Compound & System & Theory & Remark & Result \\
\hline
amorphous In-Zn oxide (In:Zn = 1:5) & Zn atom (bonded to 4 O; 3.61 Å from the defect) at an O vacancy holding one H (charge -1; as H on metal; the missing O was bonded to 3 In; nearest metals In at 2.1 Å, In at 2.1 Å, In at 2.3 Å, In at 3.5 Å and Zn at 3.5 Å) & r²SCAN & such values missed their lab check; a learned potential made the glass; it may ionize in a larger cell; metals trap two of the electrons, and in HSE06 such forms are almost never as stable as charge +1 & electric quadrupole interaction constant C_Q(⁶⁷Zn) 16.0 MHz; quadrupolar asymmetry 0.48 \\
indium zinc oxide (amorphous, 1 In per 3 Zn) & Zn atom (bonded to 4 O; 3.12 Å from the defect) at an O vacancy holding one H (charge -1; as H on metal; the missing O was bonded to 1 In and 3 Zn; nearest metals Zn at 2.0 Å, Zn at 2.1 Å, Zn at 2.4 Å, In at 2.5 Å and Zn at 3.1 Å) & LAK on r²SCAN geometries & such values missed their lab check; a learned potential made the glass; it may ionize in a larger cell; metals trap two of the electrons, and in HSE06 such forms are almost never as stable as charge +1; includes a lasting rearrangement of the glass; the sign means little, as η is near 1 & electric quadrupole interaction constant C_Q(⁶⁷Zn) -17.0 MHz \\
amorphous In-Ga-Zn oxide (In:Ga:Zn = 1:3:2) & Zn atom (bonded to 4 O; 3.76 Å from the defect) at an O vacancy (charge 0; the missing O was bonded to 1 In and 2 Ga; nearest metals Ga at 1.5 Å, Ga at 1.6 Å, In at 2.7 Å, Zn at 3.3 Å and In at 3.5 Å) & HSE06 on r²SCAN geometries & such values missed their lab check; a learned potential made the glass & electric quadrupole interaction constant C_Q(⁶⁷Zn) -30.3 MHz \\
amorphous In-Ga-Zn oxide (In:Ga:Zn = 4:2:3) & Zn atom (bonded to 5 O; 3.65 Å from the defect) at interstitial H (charge -1; as H on metal; nearest metals In at 1.8 Å, Zn at 1.8 Å, Ga at 2.8 Å, In at 2.9 Å and Zn at 3.0 Å) & LAK on r²SCAN geometries & such values missed their lab check; a learned potential made the glass; usually not the lowest form at this charge & electric quadrupole interaction constant C_Q(⁶⁷Zn) -24.2 MHz \\
reduced-density amorphous InGaZnO4 (ρ = 5.24 g cm⁻³) & Zn atom (bonded to 4 O; 2.37 Å from the defect) at interstitial H (charge -1; as H on metal; nearest metals Ga at 1.6 Å, Zn at 2.4 Å, Zn at 2.4 Å, Zn at 2.8 Å and In at 3.0 Å) & HSE06 on r²SCAN geometries & such values missed their lab check; a learned potential made the glass; usually not the lowest form at this charge & electric quadrupole interaction constant C_Q(⁶⁷Zn) -25.2 MHz \\
indium zinc oxide (amorphous, 1 In per 1 Zn) & Zn atom (bonded to 4 O; 3.14 Å from the defect) at an O vacancy (charge +2; the missing O was bonded to 2 In and 2 Zn; nearest metals Zn at 2.1 Å, In at 2.3 Å, In at 2.5 Å, Zn at 3.0 Å and Zn at 3.1 Å) & LAK on r²SCAN geometries & such values missed their lab check; a learned potential made the glass & electric quadrupole interaction constant C_Q(⁶⁷Zn) 31.2 MHz \\
amorphous InGaZnO_x (In/Ga/Zn molar ratio 2/1/3) & Zn atom (bonded to 4 O; 2.70 Å from the defect) at an O vacancy holding one H (charge -1; as H on metal; the missing O was bonded to 1 In, 2 Ga and 1 Zn; nearest metals Ga at 1.3 Å, In at 1.7 Å, Zn at 2.7 Å, Ga at 3.1 Å and Zn at 3.3 Å) & r²SCAN & such values missed their lab check; a learned potential made the glass; metals trap two of the electrons, and in HSE06 such forms are almost never as stable as charge +1 & electric quadrupole interaction constant C_Q(⁶⁷Zn) 29.5 MHz; quadrupolar asymmetry 0.63 \\
amorphous InGaZnO_x (In/Ga/Zn molar ratio 3/1/2) & Zn atom (bonded to 3 O; 3.22 Å from the defect) at interstitial H (charge -1; as H on metal; nearest metals Zn at 1.7 Å, Ga at 1.8 Å, In at 2.6 Å, Ga at 3.2 Å and Zn at 3.2 Å) & HSE06 on r²SCAN geometries & such values missed their lab check; a learned potential made the glass; usually not the lowest form at this charge & electric quadrupole interaction constant C_Q(⁶⁷Zn) -53.3 MHz \\
gallium zinc oxide (amorphous, 1 Ga per 2 Zn) & Zn atom (bonded to 4 O at 1.89 to 2.08 Å), defect-free quenched configuration #1 & r²SCAN with semicore states & such values missed their lab check; a learned potential made the glass & electric quadrupole interaction constant C_Q(⁶⁷Zn) 17.3 MHz \\
amorphous InGaZnO_x (In/Ga/Zn molar ratio 1/4/1) & Zn atom (bonded to 4 O; 2.53 Å from the defect) at interstitial H (charge -1; as a hydroxyl; nearest metals Ga at 2.4 Å, Zn at 2.5 Å, Zn at 2.5 Å, Ga at 2.8 Å and In at 3.0 Å) & HSE06 on r²SCAN geometries & such values missed their lab check; a learned potential made the glass; it may ionize in a larger cell; metals trap two of the electrons, and in HSE06 such forms are almost never as stable as charge +1 & electric quadrupole interaction constant C_Q(⁶⁷Zn) 39.7 MHz \\
amorphous InGaZnO_x (In/Ga/Zn molar ratio 1/1/2) & Zn atom (bonded to 4 O; 2.85 Å from the defect) at an O vacancy (charge 0; the missing O was bonded to 1 In and 2 Zn; nearest metals In at 1.8 Å, Zn at 1.8 Å, Zn at 2.2 Å, Zn at 2.8 Å and In at 3.4 Å) & r²SCAN & such values missed their lab check; a learned potential made the glass; the sign means little, as η is near 1 & electric quadrupole interaction constant C_Q(⁶⁷Zn) 11.0 MHz; quadrupolar asymmetry 0.97 \\
amorphous InGaZnO_x (In/Ga/Zn molar ratio 4/1/1) & Zn atom (bonded to 4 O; 3.74 Å from the defect) at an O vacancy (charge 0; the missing O was bonded to 2 In, 1 Ga and 1 Zn; nearest metals Ga at 1.3 Å, In at 2.0 Å, In at 2.4 Å, Zn at 2.5 Å and In at 3.5 Å) & LAK on r²SCAN geometries & such values missed their lab check; a learned potential made the glass & electric quadrupole interaction constant C_Q(⁶⁷Zn) 28.5 MHz \\
indium zinc oxide (amorphous, 1 In per 2 Zn) & Zn atom (bonded to 3 O; to 4 O without the defect; 2.76 Å from the defect) at interstitial H (charge -1; as a hydroxyl; nearest metals Zn at 2.5 Å, Zn at 2.5 Å, In at 2.5 Å, Zn at 2.6 Å and Zn at 2.8 Å) & HSE06 on r²SCAN geometries & such values missed their lab check; a learned potential made the glass; metals trap two of the electrons, and in HSE06 such forms are almost never as stable as charge +1 & electric quadrupole interaction constant C_Q(⁶⁷Zn) 18.4 MHz \\
amorphous InGaZnO_x (In/Ga/Zn molar ratio 5/1/6) & Zn atom (bonded to 4 O; 2.76 Å from the defect) at an O vacancy holding one H (charge +1; as H on metal; the missing O was bonded to 2 In and 2 Zn; nearest metals Zn at 2.0 Å, In at 2.3 Å, Zn at 2.4 Å, In at 2.5 Å and Zn at 2.9 Å) & LAK on r²SCAN geometries & such values missed their lab check; a learned potential made the glass & electric quadrupole interaction constant C_Q(⁶⁷Zn) 27.0 MHz \\
gallium zinc oxide (amorphous, 1 Ga per 5 Zn) & Zn atom (bonded to 4 O at 1.91 to 2.02 Å) (the 3rd highest in coupling of 3 such), defect-free quenched configuration #1 & LAK on r²SCAN geometries & such values missed their lab check; a learned potential made the glass & electric quadrupole interaction constant C_Q(⁶⁷Zn) -20.0 MHz \\
amorphous In-Zn oxide (In:Zn = 5:1) & Zn atom (bonded to 4 O at 1.92 to 1.97 Å), defect-free, quenched sample 2 & LAK on r²SCAN geometries & such values missed their lab check; a learned potential made the glass & electric quadrupole interaction constant C_Q(⁶⁷Zn) -17.0 MHz \\
amorphous InGaZnO_x (In/Ga/Zn molar ratio 1/3/6) & Zn atom (neighbours O at 1.96, 2.03, 2.21 and 2.27 Å; H at 1.63 Å; nearest metal Ga at 3.06 Å; 1.63 Å from the defect) at interstitial H (charge -1; as H on metal; nearest metals Zn at 1.6 Å, Zn at 1.7 Å, Ga at 2.3 Å, Zn at 2.8 Å and In at 3.1 Å) & HSE06 on r²SCAN geometries & such values missed their lab check; a learned potential made the glass; usually not the lowest form at this charge & electric quadrupole interaction constant C_Q(⁶⁷Zn) 15.8 MHz; quadrupolar asymmetry 0.75 \\
amorphous InGaZnO_x (In/Ga/Zn molar ratio 2/1/1) & Zn atom (bonded to 4 O and 1 H; to 5 O without the defect; 2.07 Å from the defect) at an O vacancy holding one H (charge +1; as H on metal; the missing O was bonded to 1 In, 1 Ga and 1 Zn; nearest metals Ga at 1.7 Å, Zn at 2.1 Å, In at 2.1 Å, In at 3.6 Å and In at 3.8 Å) & r²SCAN & such values missed their lab check; a learned potential made the glass & electric quadrupole interaction constant C_Q(⁶⁷Zn) -16.2 MHz; quadrupolar asymmetry 0.77 \\
amorphous InGaZnO_x (In/Ga/Zn molar ratio 2/2/1) & Zn atom (bonded to 4 O at 1.95 to 1.98 Å), defect-free quenched configuration #5 & HSE06 on r²SCAN geometries & such values missed their lab check; a learned potential made the glass & electric quadrupole interaction constant C_Q(⁶⁷Zn) 11.7 MHz \\